Formula  Space group  System  Theory  Remark  Result
LuScCS  R3m  -  r2SCAN+SOC  -  density of states within about 0.2 eV of the Fermi level 0.032 states/eV per atom
MgSc2C  R-3m  in the unit cell of MgSc2O  optB86b-vdW  -  density of states within about 0.2 eV of the Fermi level 0.793 states/eV per atom; mean Fermi velocity 2.442 10⁵ m/s
Rh3PtGa2  P2/m  +3% biaxial strain in (001), no Poisson relaxation  TPSS  -  density of states within about 0.2 eV of the Fermi level 0.764 states/eV per atom
WMoRu2  Cmmm  -  MS2  -  density of states within about 0.2 eV of the Fermi level 0.979 states/eV per atom; mean Fermi velocity 5.116 10⁵ m/s
beta-Sn  I41/amd  +3% strain applied along the [110] axis  DFT (PBEsol)  -  density of states within about 0.2 eV of the Fermi level 0.482 states/eV per atom; mean Fermi velocity 12.81 10⁵ m/s; Drude plasma energy (mean over directions) 9.128 eV; resistivity times mean free path, ρλ (mean over directions) 8.302 10⁻¹⁶ Ω m²; energy relative to the unstrained cell 3.390 meV/atom; uniaxial stress, positive in tension 1.518 GPa
LaYSiSe  R3m  on the lattice of LaYGeSe  HISS  -  density of states within about 0.2 eV of the Fermi level 0.112 states/eV per atom
NbCoNiAl  F-43m  +1% strain applied along the [111] axis  DFT (r2SCAN)  -  density of states within about 0.2 eV of the Fermi level 0.682 states/eV per atom; mean Fermi velocity 2.935 10⁵ m/s; spin polarisation near the Fermi level -51.40 %; largest spin moment on one atom 1.456 μB; energy relative to the unstrained cell 1.188 meV/atom; uniaxial stress, positive in tension 2.823 GPa
NiCoS2  P-4m2  -  hybrid DFT (HSE06)  not the ground state  density of states within about 0.2 eV of the Fermi level 0.316 states/eV per atom; spin polarisation near the Fermi level 68.23 %; largest spin moment on one atom 2.259 μB
La3YO  Pm-3m  under 0.5 GPa pressure  r2SCAN+SOC  -  density of states within about 0.2 eV of the Fermi level 0.785 states/eV per atom
Ta5Ru  C2/m  -  hybrid DFT (HSE06)  -  density of states within about 0.2 eV of the Fermi level 0.556 states/eV per atom
Y3InN  Pm-3m  ε_biax = +1.5% in the (001) plane  AM05  -  density of states within about 0.2 eV of the Fermi level 0.394 states/eV per atom; energy relative to the unstrained cell 6.179 meV/atom; mean in-plane stress, positive in tension 2.916 GPa
RuTe5  Cmmm  under 1.5 GPa pressure  r2SCAN+rVV10  -  density of states within about 0.2 eV of the Fermi level 0.587 states/eV per atom